Computed values

the aqueous [Fe(C2HO4)(H2O)5]²⁺ ion (octahedral, sextet, ligand bound by 1 carboxyl O, protonated at carboxyl O; ligand, in any protonation state: oxalate) was studied in B3LYP-D4/C-PCM with no outer waters, where its Fe–O(carboxyl) distance equals 1.893 Å, its shortest Fe–O(aqua) bond length equals 2.034 Å and its longest Fe–O(H2O) bond equals 2.090 Å. Within B3LYP-D4/C-PCM with no outer waters, [Fe(C2H2O2S)(H2O)4]⁺ in aqueous solution (octahedral, sextet, ligand bound by 1 carboxyl O and 1 thiol S; ligand, in any protonation state: thioglycolate) (remark: a ligand is largely a radical, so the oxidation state is only formal) is found to have a Fe–O(carboxyl) distance of 1.981 Å, a bond length from Fe to the ligand's thiol S of 2.297 Å, a shortest Fe–O(aqua) bond length of 2.122 Å and a longest Fe–O(H2O) bond of 2.179 Å. the aqueous [Fe(C5H9NO2)(OH)(H2O)4]²⁺ ion (octahedral, sextet, ligand bound by 1 carboxyl O, protonated at amine N; ligand, in any protonation state: L-prolinate) was studied in B3LYP-D4/C-PCM with no outer waters, where its Fe–O(carboxyl) distance equals 1.990 Å, its Fe–O(hydroxo) bond length equals 1.840 Å, its shortest Fe–O(aqua) bond length equals 2.106 Å and its longest Fe–O(H2O) bond equals 2.181 Å.